Calculated properties

At the optB88-vdW level, an Au3Ag2In(001) slab (No. 10) (19.2 Å slab) (remark: doubtful: it includes the strain energy of another functional's geometry) shows a surface energy per unit area of 0.82 J/m^2.
According to HSE12, H2MnOCl2 (No. 62) has a net spin moment of 0.83 Bohr magnetons per atom.
According to TASK, a Ti2Pt2GaSb(110) slab (No. 122) (10.7 Å slab) has an ionization potential of 3.85 eV.
At the r²SCAN+rVV10 level, the point defect V_Al^0 in Ta4Mn5Al (No. 123) (40-atom supercell) (remark: doubtful) shows a cell spin magnetic moment of 18.32 μ_B.
At the DFT (PBEsol) level, Lu6In2S11O (P1) shows a ΔE_f of -1.73 eV atom⁻¹.
At the HSE06 hybrid DFT level, the point defect Ru_Pd^0 in ZrRuPdGa (No. 119) (32-atom supercell) shows a DOS within ~0.4 eV of E_F of 0.275 states/eV per atom.
At the DFT (PBEsol) level, the point defect Ge_Sb (site 1 of 3) in In2Ga3AlSb6 (No. 115) (1/12 substitution) shows an energy of substitution of 0.66 eV.
According to r2SCAN meta-GGA, the point defect V_Si^0 in LaRh2ZnSi (No. 129) (30-atom supercell) has a mean radial displacement of the defect's first coordination shell (positive outward) of -0.342 angstrom and a max. displacement of host atoms of 1.407 angstrom.
According to PET-OMAD-S (machine-learned potential), a neutral S interstitial in CdHg4SSe4 (Imm2) (30-atom cell, from the pure elements) has an E_f of 1.06 eV.
At the r2SCAN meta-GGA level, the (010) surface of Ti4Ni2P3 (Amm2) (16.1 Å film) (remark: doubtful: the smearing may have much effect on the result) shows a work function of 3.65 eV.
According to r2SCAN meta-GGA, a neutral O vacancy (site 3 of 5) in ScAgH4Cr2O10 (P-1) (36-atom cell, from the pure elements) (remark: doubtful) has an E_f of 2.33 eV.
At the DFT (PBEsol) level, a ScCo6Ge6(10-11) slab (No. 191) (3.8 Å slab) shows a work function of 4.62 eV.
According to DFT (PBEsol), the point defect Ga_Mg in KMgTlSiTe4 (No. 23) (1/4 substitution) has an energy of substitution of 1.54 eV.
At the DFT (PBEsol) level, the (101) surface of TaNb2W3 (P4/mmm) (12.2 Å film) shows a work function of 3.91 eV.
At the HSE06 hybrid DFT level, a neutral V interstitial in CsMnVCl6 (P312) (27-atom cell) shows a DOS within ~0.4 eV of E_F of 0.156 states/eV per atom, a spin polarization P close to the Fermi level of 100 %, a cell spin magnetic moment of 26 μ_B and a maximum local spin moment of 4.583 μ_B.
At the r2SCAN meta-GGA level, a RuIrPd(11-20) slab (No. 156) (8.1 Å slab) shows a ⟨d_NN⟩ of 2.600 angstrom, a distance between the top and bottom atomic planes of the slab of 6.947 angstrom and a minimum distance between any two atoms of 2.518 angstrom.
At the r2SCAN meta-GGA level, an YbPdPb(10-10) slab (No. 189) (6.8 Å slab) (remark: doubtful) shows a DOS within ~0.2 eV of E_F of 3.752 states/eV per atom.
According to r²SCAN+D3(BJ), the point defect Zn_Ga in BaMg2Ag2Ga2 (No. 166) (1/8 substitution) has an energy of substitution of 0.46 eV.
According to r²SCAN+D3(BJ)-ATM, the point defect V_Te^0 (site 3 of 3) in Ba2CdTe3 (No. 62) (pure-element reservoirs, 48-atom supercell) (remark: doubtful: it includes the strain energy of another functional's geometry) has an E_f of 2.61 eV.
According to DFT (PBEsol), PdTeO3 (No. 11) (remark: doubtful: it includes the strain energy of another functional's geometry) has a ΔE_f of -0.66 eV atom⁻¹.
At the r2SCAN meta-GGA level, La4ZnAl2 (No. 166) shows a DOS within ~0.2 eV of E_F of 0.972 states/eV per atom.
At the mBEEF level, U2RhC2 (No. 139) shows a DOS within ~0.2 eV of E_F of 1.378 states/eV per atom, a spin polarization P close to the Fermi level of 77.72 % and a maximum local spin moment of 1.356 μ_B.
According to r²SCAN+SOC, an AgCrTe2(11-20) slab (No. 166) (3.9 Å slab) has a maximum local spin moment of 3.487 μ_B and a largest absolute orbital contribution to an atom's magnetic moment of 0.011 μ_B.
At the r2SCAN meta-GGA level, Fe6Co (No. 139) shows an a-axis lattice constant of 2.844 angstrom, a cell length c of 20.07 angstrom, a density ρ of 8.060 g/cm^3, a ⟨d_NN⟩ of 2.460 angstrom and a minimum distance between any two atoms of 2.449 angstrom.
According to WC, Mo substituting for Ge in Fe2CoGe (F-43m) (25% Mo) has a DOS within ~0.4 eV of E_F of 0.687 states/eV per atom, a spin polarization P close to the Fermi level of -10.34 %, a cell spin magnetic moment of 21.02 μ_B and a maximum local spin moment of 2.829 μ_B.
At the OFR2 level, the point defect V_In^0 in Mg3Pd4In2 (No. 164) (36-atom supercell) shows a DOS within ~0.4 eV of E_F of 0.366 states/eV per atom.
At the r2SCAN meta-GGA level, the point defect V_Pd^0 in Ba2Pd6AlB (No. 12) (30-atom supercell) shows a DOS within ~0.4 eV of E_F of 0.384 states/eV per atom.
At the r2SCAN meta-GGA level, the (10-10) surface of MgY3N (R-3c) (3.9 Å film) shows a calculated electronic band gap of 0.00 eV.
At the DFT (PBEsol) level, Ga7N3Sb2As2 (No. 1) shows a ΔE_f of -0.13 eV atom⁻¹.
According to SG4, BaSrCoVO6 (F-43m) has a calculated electronic band gap of 0.18 eV.
At the optB88-vdW level, the (100) surface of PdZn3 (I4/mmm) (5.7 Å film) (remark: doubtful: it includes the strain energy of another functional's geometry) shows a surface energy per unit area of 1.14 J/m^2.
According to WC, the point defect Au_Ti in Cu3Au-type TiPt3 (25% Au doping) has a DOS within ~0.4 eV of E_F of 0.603 states/eV per atom.